Crystal, Space group, System, Method, Remark, Result
TaN, P-6m2, O trapped at a vacancy of Ta, RPBE on rescaled r2SCAN geometries, not checked against measurements, log10 of the vacancies per host atom needed to trap half of the O (100 °C) -16.8; log10 of the vacancies per host atom needed to trap half of the O (400 °C) -9.7; log10 of the vacancies per host atom needed to trap half of the O (800 °C) -6.5
bare Ru(0001) slab, -, "reaction Ru(EtCp)2 → C14H17Ru* + H* (by C-H scission; Ru(EtCp)2 = bis(ethylcyclopentadienyl)ruthenium) at a full inhibitor layer of butanal (bound by butanal → C4H7O* + ½ H2; 3.8 per nm²), 1.57 nm² cell, gas at 10 Pa", transition-state theory on optB88-vdW//r2SCAN+rVV10, "not checked against measurements; assumes that the H is carried off; the inhibitors move aside, over an unknown barrier; with estimated vibrations", "log10 of the net rate per site in s⁻¹, ignoring competing reactions (150 °C) -6.8; log10 of the net rate per site in s⁻¹, ignoring competing reactions (250 °C) -5.8; log10 of the net rate per site in s⁻¹, ignoring competing reactions (350 °C) -5.1"
C2H5OH(ads) on clean Rh(111), -, "coverage 1.01 per nm², intact", vdW-DF2, the same calculation in r2SCAN+rVV10 missed its lab check, adsorption energy (negative if bound) -0.58 eV
bare Co(0001) slab, -, "reaction Hf(NO3)4 → HfN4O12* (with its ring open), 0.84 nm² cell", optB88-vdW//r2SCAN+rVV10, r2SCAN+rVV10 missed its lab check on barriers; a lower path may exist, transition-state energy (relative to the separated reactants) -2.34 eV
polar orthorhombic (Pca21) ZrO2 with Ti on 25% of the cation sites, -, "stress-free, one quasi-random Zr24Ti8O64 cell, single domain, axis 1 the long one and 3 along the polarization as counted from fluorite", LDA, "not checked against measurements; uncertain, as one strain is very soft; functionals disagree widely", piezoelectric constant d33 -3.4 pm/V
gaseous AlMe2Cl, -, name: chlorodimethylaluminium (DMAC), B2GP-PLYP-D3(BJ)//ωB97X-D3(BJ), not checked against measurements, adiabatic electron affinity 0.29 eV; anion vertical detachment energy 1.22 eV
amorphous In-Ga mixed oxide with a molar In-to-Ga ratio of 1:1, -, "In atom (bonded to 6 O at 2.03 to 2.41 Å), defect-free, quenched sample 1", r2SCAN with semicore states, "such values missed their lab check, which had only other elements; a learned potential made the glass", quadrupole coupling C_Q of ¹¹⁵In -318 MHz
gas-phase reaction [LuEt3]2 → 2 LuEt3, -, -, a collision-limit estimate on ωB97M-V//PBE0-D3(BJ), not checked against measurements, log10 of an upper bound on the high-pressure rate constant in s⁻¹ (200 °C) -5.7; log10 of an upper bound on the high-pressure rate constant in s⁻¹ (300 °C) -1.3; log10 of an upper bound on the high-pressure rate constant in s⁻¹ (400 °C) 1.8
amorphous Al2O3 on amorphous InGaZnO4, -, In atom (bonded to 5 O at 2.05 to 2.32 Å; 6.9 Å into the amorphous InGaZnO4 from the interface) in a stack, HSE06, one small model of the interface, intrinsic-atomic-orbital (IAO) charge of In (ground state) 1.16 e
a-InGaZnO₄ cooled at a rate of 270 × 10¹² K/s, -, "O atom (bonded to 2 In and 1 Ga; 3.56 Å from the defect) at interstitial H (charge -1; as H on metal; nearest metals Zn at 1.6 Å, In at 1.8 Å, Ga at 2.5 Å, Zn at 3.0 Å and In at 3.2 Å)", r2SCAN, such values missed their lab check; a learned potential made the glass; usually not the lowest form at this charge, quadrupole coupling C_Q of ¹⁷O 4.14 MHz; field-gradient asymmetry η 0.71
CH₃CN adsorbate on Cu(111), -, -, optB88-vdW//rev-vdW-DF2, the same calculation in rev-vdW-DF2 missed its lab check on binding energies, harmonic free energy of adsorption at 10 Pa (200 °C) 0.58 eV; harmonic free energy of adsorption at 10 Pa (300 °C) 0.80 eV; harmonic free energy of adsorption at 10 Pa (400 °C) 1.00 eV
gaseous GaHEt2⁺, -, "doublet, cation of: diethylhydridogallium", ωB97X-D3(BJ), -, lowest Hirshfeld spin population on one ethyl ligand 0.07; highest Hirshfeld spin population on one ethyl ligand 0.73
surface reaction C₂H₂(ads) + O(ads) → CHC(ads) + OH(ads) on Pt(111), -, -, harmonic transition-state theory on r2SCAN+rVV10//rev-vdW-DF2, the same calculation in rev-vdW-DF2 missed its lab check on barriers, "log10 of the forward rate constant in s⁻¹ (200 °C, per site at unit coverages) -2.2; log10 of the forward rate constant in s⁻¹ (300 °C, per site at unit coverages) 0.5; log10 of the forward rate constant in s⁻¹ (400 °C, per site at unit coverages) 2.4; log10 of the backward rate constant in s⁻¹ (300 °C, per site at unit coverages) 5.2"
(-111)-oriented monoclinic ZrO₂ after surface hydroxylation (4.5 × 10¹⁴ OH/cm² in bridging sites), -, "C atom (in CH3O3S; bonded to 3 H and S) of the adsorbed product of the step OH* + MeSO3H → O3SMe* + H2O, coverage 0.75 per nm²", r2SCAN+rVV10, the product may have lower forms, bond length C-H 1.09 Å; bond length C-S 1.76 Å; height above the adsorbate-free surface's top heavy atom 2.8 Å
otherwise H-terminated 4H-SiC(0001) with bilayer steps, -, "reaction NH2* → NH* + H* (decomposition of an adsorbed fragment; the group's H moves to a surface C atom that is two bonds from its site) at two neighbouring atoms of a step's edge (C-NH2 and bare C), 2.62 nm² cell", rev-vdW-DF2//r2SCAN+rVV10, r2SCAN+rVV10 missed its lab check on barriers; the reference surface relaxed to a lower form, activation barrier 1.03 eV; reverse barrier 1.38 eV
cleavage of the Si–N bond of the silicon nitride cluster model Si(NHSiH₃)₂F-NHSiH₃ by H₂SO₄ in aqueous solution, -, "3 further explicit waters, etchant at 1 mol/L, its parts already together, associative path", r2SCAN-D4/SMD//B3LYP-D4, this method missed its lab check, "Gibbs energy of the reactant complex relative to the separated reactants (25 °C) 12.6 kJ/mol; Gibbs energy of the first transition state relative to the separated reactants (Si-O forms and 2 H transfers, 25 °C) 26.0 kJ/mol; Gibbs energy of the intermediate relative to the separated reactants (adduct, 25 °C) 5.1 kJ/mol; Gibbs energy of the second transition state relative to the separated reactants (Si-N breaks, 25 °C) 14.7 kJ/mol; Gibbs energy of the product complex relative to the separated reactants (25 °C) -51.0 kJ/mol"